Calculated properties

[r2SCAN meta-GGA] CdZn₂S₃ (Cmc2₁, no. 36), (100) facet: γ_surf = 0.47 J m-2